* Zn(C2H5)(ads) → Zn(ads) + C2H5(ads) on Ni(111): optB88-vdW//rev-vdW-DF2 (remark: the same calculation in rev-vdW-DF2 missed its lab check) ETS − EIS, with the adsorbed reactant as initial state 0.75 eV
* stack of SiO2 on 4H-SiC(11-20), interface 1: TASK (remark: one small model of the interface; the same calculation in HSE06 missed its lab check) valence band offset (VBM of 4H-SiC less that of amorphous SiO2) 2.23 eV, conduction band offset (CBM of amorphous SiO2 less that of 4H-SiC) 3.31 eV
* the reaction Al(Me-amd)Cl2* → Al(Me-amd)Cl* + Cl* on Al/Co-terminated CoAl(110), Me-amd: N,N'-dimethylacetamidinate: RPBE//rev-vdW-DF2 (remark: close to its periodic image, so may depend on the cell's size) ETS − EIS, with the adsorbed reactant as initial state 0.24 eV, Ea,app (from the gas-phase reactant) 0.27 eV
* beta-Si3N4, (B_Si + B_Si) complex, charge -1, spin 1/2, about Cs symmetry, nucleus: Si with 4 N at 1.73 to 1.81 Å, 1.81 Å from the atom with the most spin: PBEsol on HSE06 geometries Voronoi atomic spin population ρ 0.007 electrons
* amorphous 3:1:2 indium-gallium-zinc oxide, O atom (neighbours In at 2.06 Å (which has 4 O), In at 2.07 Å (5 O), In at 2.17 Å (5 O); 2.08 Å from the defect) at an O vacancy (charge +2; the missing O was bonded to 2 In and 1 Ga; nearest metals In at 2.3 Å, In at 2.4 Å, Ga at 2.6 Å, Zn at 3.4 Å and Ga at 3.5 Å): r2SCAN (remark: such values missed their lab check; a learned potential made the glass) ¹⁷O quadrupole coupling C_Q (eQV_zz/h) 5.63 MHz, asymmetry parameter η of the electric field gradient tensor 0.35
* an isolated pair of neutral Mn and Bi atoms, lowest electronic state found, head-on collision, by centre-of-mass energy: scalar-relativistic Hartree-Fock (remark: not checked against measurements) distance of closest approach at 1000 eV 0.664 Å, distance of closest approach at 3000 eV 0.4805 Å
* OH adsorbed on bare Pd(111), coverage 0.95 per nm², intact: r2SCAN+rVV10 (remark: this method missed its lab check) E_slab+ads − E_slab − E_ads,free -2.64 eV
* hexagonal La2O3 in No. 164, point defect C_O, on the 1a site with 6 La + 6 O neighbours at a mean 2.94 Å, in the growth that favours it most, with chemical potentials relative to the elements of -0.39 eV for C and -6 eV for O: r2SCAN with HSE06 band edges (remark: an unsure finite-size correction; not checked against measurements) defect formation energy at the valence band maximum (q = +6) -11.87 eV, defect formation energy at the valence band maximum (q = +5) -9.43 eV
* the reaction cyclo[C(CH3)(NCH3)N(CH3)Si]* → SiN(C(CH3)(NCH3))(CH3)* on Ir(111): optB88-vdW//rev-vdW-DF2 (remark: the same calculation in rev-vdW-DF2 missed its lab check) ETS − EIS, with the adsorbed reactant as initial state 0.39 eV
* silicon-rich hydrogenated amorphous silicon nitride (SiN:H) with 13% H (modelled as Si52N56H16), reaction Si-N + H2O → Si-OH + H-N of one molecule with one Si-N bond, at one 1.75 Å bond picked as typical, with the attacked Si bonded to 1 H and 3 N, and the leaving N to 3 Si at angles of 108° and 125° to the bond: r2SCAN+rVV10 (remark: barely checked against measurements; the glass is a bond-switching model; probably about 0.2 eV too low, to judge by coupled cluster on molecules; the attacked bond doesn't fully break) barrier height ΔE‡ relative to the infinitely separated molecule and glass 1.25 eV
* gaseous MoMe3, name: trimethylmolybdenum: CCSD(T)//ωB97X-D3(BJ) (remark: not checked against measurements) ionisation energy (vertical) 7.72 eV, adiabatic ionization potential 7.50 eV, vertical EA 0.26 eV
* reaction TaH2Cp2* → TaH2(Cp)* + (Cp)* on Si-terminated TaSi2(10-12): RPBE//rev-vdW-DF2 (remark: this method puts whole depositions too far uphill; the surface itself rearranges) reaction energy relative to isolated adsorbed species, without coadsorbate interactions -0.54 eV
* clean W(110) surface, reaction Hf(NMe2)4 → C8H23HfN4* + H* (by C-H scission; Hf(NMe2)4 = tetrakis(dimethylamido)hafnium) at a full inhibitor layer of acetic acid (bound by AcOH → C2H3O2* + ½ H2; 7.4 per nm²), 1.48 nm² cell, gas at 10 Pa: transition-state theory on optB88-vdW//r2SCAN+rVV10 (remark: not checked against measurements; assumes that the H is carried off; the inhibitors move aside, over an unknown barrier; with estimated vibrations) log10(r_net / s⁻¹) per site at 150 °C, competing reactions neglected -30.3, log10(r_net / s⁻¹) per site at 250 °C, competing reactions neglected -25.8, log10(r_net / s⁻¹) per site at 350 °C, competing reactions neglected -22.7
* MoO2Cl2* → MoOCl2* + O* on Si-terminated tetragonal MoSi2(112) with 16.9 preadsorbed Si atoms/nm², 1.24 nm² cell: harmonic transition-state theory on optB88-vdW//rev-vdW-DF2 (remark: the same calculation in rev-vdW-DF2 missed its lab check on clean surfaces' barriers; the surface itself rearranges; the layer rearranges into a lower form than its reference; the layer has a lower arrangement that the search missed; the saddle has no imaginary mode on a rigid slab; counts from the reactant's rearranged layer; the top may be too high, as its layer is in a higher form than the reactant's; the saddle is mainly another motion than the bond's breaking; may be too fast, as any rise to the separated fragments isn't counted; further bonds break past the saddle) 200 °C forward rate constant, log10(k/s⁻¹) 8.5, 300 °C forward rate constant, log10(k/s⁻¹) 8.9, 400 °C forward rate constant, log10(k/s⁻¹) 9.3
* gaseous SiMe2(OH), name: hydroxodimethylsilicon: ωB97M-V//ωB97X-D3(BJ) Si 3p AO contribution to the ionized MO (vertical ionization) 53 %, Si 3s AO contribution to the ionized MO (vertical ionization) 15 %, O 2p AO contribution to the ionized MO (vertical ionization) 10 %, C 2p AO contribution to the ionized MO (vertical ionization) 8 %, H 1s AO contribution to the ionized MO (vertical ionization) 7 %, fraction of the vertically ionized orbital outside the occupied free-atom shells 5 %
* gaseous TaFCl⁺, triplet, cation of: chlorofluorotantalum: B2GP-PLYP-D3(BJ)//ωB97X-D3(BJ) (remark: the singlet is spin-contaminated, so the true gap is probably about twice this) S–T gap E_singlet − E_triplet (without ZPVE) 0.20 eV